DFT results

compound  system  method  remark  log10 of the equilibrium fractional coverage by the intact molecule, ignoring reactions (250 °C)
a-HfO2 slab with 6.7 surface OH per nm²  hexafluoroacetylacetone (enol) adsorbed, 10 Pa gas pressure, 1.19 nm² cell  transition-state theory on ωB97M-V//r2SCAN+rVV10  not checked against measurements; one patch of a glass that a learned potential made  -2.7